{"formula": "CuZnGa2", "sg": "P21/m, no. 11", "xc": "DFT (r2SCAN)", "calculated band gap [eV]": 0.00}